At the HSE06 level, interstitial H near the interface of amorphous HfO2 on amorphous Al2O3 (2.7 Å into the amorphous HfO2 from interface 1, bonded to 1 O at charge +1, bonded to 2 Hf at charge -1) (remark: one site in one model; the H stays a proton, with its electrons on the stack's own atoms; this method missed its lab check) shows a one third of the trace of the 177Hf hyperfine tensor A, atom with the most spin, charge state 0 of 145.0 MHz.